First-principles data

Q: What does DFT-r2SCAN give for Rh₆CoFe₇ in R3̄?
A: The magnetic moment is 2.21 μ_B/atom.

Q: What does DFT-r2SCAN give for AlF in R3̄?
A: The magnetic moment is 0.00 μ_B/atom.

Task: estimate the DFT-r2SCAN result for SrNb2O5 in Cmmm.
Answer: magnetic moment 0.00 μ_B/atom

Q: What does r²SCAN+U give for MoLiO₂ in Fd3̄m?
A: The magnetic moment is 0.00 μ_B/atom.

Task: estimate the DFT-r2SCAN result for TaGa₂O₃ in Cmcm.
Answer: magnetic moment 0.00 μ_B/atom

Q: What does HSE06+D3 give for HfNiBi₂O₆ in P2₁/c?
A: The magnetic moment is 0.00 μ_B/atom.

Q: What does r²SCAN+U+rVV10 give for CuSi₂O₅ in P2/m (remark: the magnetic order is undecided)?
A: The magnetic moment is 0.12 μ_B/atom.

Q: What does DFT-r2SCAN give for Fe₂Co₇Si₃O₁₆ in R3m?
A: The magnetic moment is 0.54 μ_B/atom.